Q: What does r2SCAN give for a neutral P vacancy defect in Ga4PAs2Sb (Amm2) (32-atom supercell, elemental reference states)?
A: The formation enthalpy is 3.76 eV.

Task: estimate the PBEsol result for Hf4NiSn (101) (P4/mcc) (8.4 Å thick film).
Answer: WF 3.79 eV

Task: estimate the BEEF-vdW result for Fe substituting for Mn in MnCo2Al4 (R-3m) (1 in 6).
Answer: electronic density of states near the Fermi level (within about 0.4 eV) 0.512 states/eV per atom, spin polarization near E_F 10.67 %, total magnetization of the cell 0.501 μ_B and largest on-site spin moment 2.759 μ_B

Q: What does PBEsol give for a neutral Sr vacancy (15-fold site) in Sr4Ca3Au2 (C2/m) (27-atom cell, from the pure elements)?
A: The formation enthalpy is 1.13 eV.

Task: estimate the PBEsol result for the (001) surface of RbMnO4 (Pnma) (7.6 Å film).
Answer: electron affinity (EA) 5.25 eV

Q: What does PET-OMAD-S (machine-learned potential) give for NbZnGa (P4/nmm)?
A: The bulk modulus B_0 is 135 GPa.

Task: estimate the HSE06 result for a neutral Ti vacancy defect in La2Ti2O7 (C2/m) (33-atom supercell, elemental reference states).
Answer: formation enthalpy 13.73 eV

Q: What does HISS give for Ti3Cu4Ge2 (P-62m)?
A: The theoretical electronic band gap is 0.00 eV.

Q: What does HSE06 give for neutral O in an interstitial position in Au2CuIn2Sn (R3m) (24-atom supercell, elemental reference states) (remark: doubtful: it includes the strain energy of another functional's geometry)?
A: The formation enthalpy is -0.43 eV.

Q: What does r2SCAN+SOC give for neutral H in an interstitial position in IrZnGa4 (I4/mcm) (24-atom supercell)?
A: The electronic density of states near the Fermi level (within about 0.4 eV) is 0.352 states/eV per atom.

Q: What does HSE06 give for Pb substituting for Al (next to 7 Al, 3 Ir and 1 Ti) in TiIr2Al8 (Immm) (4.17% Pb) (remark: doubtful: the average over energy may be far from the value at the Fermi level itself, and can even change the other way)?
A: The electronic density of states near the Fermi level (within about 0.4 eV) is 0.212 states/eV per atom.

Q: What does r2SCAN give for a neutral La vacancy defect (site 2 of 3) in La5Ti2O12 (C2/m) (38-atom supercell)?
A: The electronic density of states near the Fermi level (within about 0.4 eV) is 0.899 states/eV per atom.

Task: estimate the r2SCAN result for a neutral In-on-As antisite (site 7 of 7) in In2Al5As7 (Cm) (42-atom cell).
Answer: mean outward NN displacement Δr around the defect 0.173 Å and max. displacement of host atoms 0.239 Å

Q: What does HSE06 give for Rb2NiH4 (100) (I4/mmm) (5.9 Å thick film)?
A: The electron affinity (EA) is 1.18 eV.

Q: What does r2SCAN give for the (100) surface of Nb2WMo6 (C2/m) (12.1 Å film)?
A: The γ_surf is 3.21 J/m^2.

Task: estimate the BLYP result for a neutral Zr vacancy defect (next to 3 C and 3 N) in Zr3NbC2N2 (P-6m2) (32-atom supercell).
Answer: electronic density of states near the Fermi level (within about 0.4 eV) 0.306 states/eV per atom